Calculated properties

When NbLaPb$_2$O$_6$ (space group C2/m) is calculated with MACE-MPA-0 (machine-learned potential), the lowest optical phonon at the zone centre (negative if imaginary) is -58.27 cm⁻¹.
We ran SevenNet-0 (machine-learned potential) on UAg$_2$F$_6$ (space group P$\bar{6}$2m) and found that its lowest optical phonon at the zone centre (negative if imaginary) is 24.87 cm⁻¹.
We ran DFT-PBEsol on Y$_6$GeTe$_3$Se$_2$ (space group C2/m) and found that its lowest optical phonon at the zone centre (negative if imaginary) is 66.57 cm⁻¹.
When TaAu$_3$S$_3$Te (space group R3m) is calculated with MACE-MPA-0 (machine-learned potential), the lowest optical phonon at the zone centre (negative if imaginary) is 14.22 cm⁻¹.
We ran PET-OMat-S (machine-learned potential) on SnRhSrBa (space group R3m) and found that its lowest optical phonon at the zone centre (negative if imaginary) is 53.53 cm⁻¹.
We ran DFT-PBEsol on AlAuV$_4$C$_2$ (space group P$\bar{6}$m2) and found that its lowest optical phonon at the zone centre (negative if imaginary) is 86.62 cm⁻¹.
When RuBaAs (space group P4/nmm) is calculated with rVV10, the lowest optical phonon at the zone centre (negative if imaginary) is 62.14 cm⁻¹.
We ran DFT (r2SCAN) on SnMn$_7$ (space group I4/mmm) (remark: not the ground state; doubtful) and found that its lowest optical phonon at the zone centre (negative if imaginary) is 117.7 cm⁻¹.
When Al$_5$Ru$_6$Si (space group Cmmm) is calculated with PET-MAD-S 1.6 (machine-learned potential), the lowest optical phonon at the zone centre (negative if imaginary) is 133.6 cm⁻¹.
When Ru$_2$Ni$_4$CoSi$_4$ (space group P3m1) is calculated with PET-OMat-S (machine-learned potential), the lowest optical phonon at the zone centre (negative if imaginary) is 53.57 cm⁻¹.
We ran PET-OMat-S (machine-learned potential) on MoCr$_4$N$_3$ (space group P6$_3$/mmc) (remark: not the ground state) and found that its lowest optical phonon at the zone centre (negative if imaginary) is -27.42 cm⁻¹.
When AcLi$_3$Sb$_2$ (space group P$\bar{3}$m1) is calculated with SevenNet-l3i5 (machine-learned potential), the lowest optical phonon at the zone centre (negative if imaginary) is 54.65 cm⁻¹.
When PrRhSi (space group P4/nmm) is calculated with PET-OMat-S (machine-learned potential), the lowest optical phonon at the zone centre (negative if imaginary) is 102.6 cm⁻¹.
When Cd$_2$SrAs$_2$ (space group P$\bar{3}$m1) (-0.8% [0001] uniaxial strain) is calculated with DFT (LDA), the lowest optical phonon at the zone centre (negative if imaginary) is 62.96 cm⁻¹.
When Ga$_2$AlHf (space group P4/mmm) is calculated with DFT (r2SCAN), the lowest optical phonon at the zone centre (negative if imaginary) is 104.8 cm⁻¹.
When PdCuIn2Bi4 (space group P3m1) is calculated with PET-OMat-S (machine-learned potential), the lowest optical phonon at the zone centre (negative if imaginary) is 32.35 cm⁻¹.
When Hf6WSi (space group Pm-3) is calculated with SevenNet-0 (machine-learned potential), the lowest optical phonon at the zone centre (negative if imaginary) is 69.59 cm⁻¹.
We ran DFT-PBEsol on ZrIr2Si2 (space group I4/mmm) and found that its lowest optical phonon at the zone centre (negative if imaginary) is 108.4 cm⁻¹.
When NaTiPO5 (space group C2/c) is calculated with SevenNet-0+D3(BJ) (machine-learned potential), the lowest optical phonon at the zone centre (negative if imaginary) is -115.5 cm⁻¹.
We ran DFT (r2SCAN) on Al$_4$CuPtEu$_2$ (space group Amm2) and found that its lowest optical phonon at the zone centre (negative if imaginary) is 75.89 cm⁻¹.
We ran PET-MAD-S 1.6 (machine-learned potential) on AlAgIBr$_3$ (space group P1) and found that its lowest optical phonon at the zone centre (negative if imaginary) is 28.95 cm⁻¹.
When C$_3$H$_5$AuFAs (space group P2$_1$/m) is calculated with r²SCAN+D3(BJ) (remark: doubtful), the lowest optical phonon at the zone centre (negative if imaginary) is -207.3 cm⁻¹.
When CdAg$_4$La$_5$ (space group P4/mmm) is calculated with PET-OMAD-S (machine-learned potential), the lowest optical phonon at the zone centre (negative if imaginary) is 26.92 cm⁻¹.
We ran DFT (r2SCAN) on GeSi5 (space group P-3m1) (+2% uniaxial strain along [0001]) and found that its lowest optical phonon at the zone centre (negative if imaginary) is 62.36 cm⁻¹.
When Pb$_3$ZnPt$_4$Y$_2$ (space group P$\bar{4}$m2) is calculated with SevenNet-0 (machine-learned potential), the lowest optical phonon at the zone centre (negative if imaginary) is -40.28 cm⁻¹.
When YLaNa$_2$S$_4$ (space group I$\bar{4}$m2) is calculated with DFT-PBEsol, the lowest optical phonon at the zone centre (negative if imaginary) is 81.39 cm⁻¹.
When Zn$_3$Sr$_2$BaO$_6$ (space group C2) is calculated with MACE-MPA-0 (machine-learned potential), the lowest optical phonon at the zone centre (negative if imaginary) is 60.57 cm⁻¹.
We ran DFT (LDA) on BiSnAg (space group I4mm) and found that its lowest optical phonon at the zone centre (negative if imaginary) is 31.65 cm⁻¹.
We ran PET-OMat-S (machine-learned potential) on Fe4NiGa2 (space group R-3m) and found that its lowest optical phonon at the zone centre (negative if imaginary) is 127.9 cm⁻¹.
When Zn$_3$Ni$_7$ (space group C2/m) is calculated with MACE-MPA-0 (machine-learned potential), the lowest optical phonon at the zone centre (negative if imaginary) is 100.2 cm⁻¹.
When CuMgNa$_2$F$_6$ (space group R3) is calculated with SevenNet-0 (machine-learned potential), the lowest optical phonon at the zone centre (negative if imaginary) is -57.07 cm⁻¹.
We ran DFT (LDA) on CdSr$_2$O$_2$I$_2$ (space group C2/m) and found that its lowest optical phonon at the zone centre (negative if imaginary) is 60.85 cm⁻¹.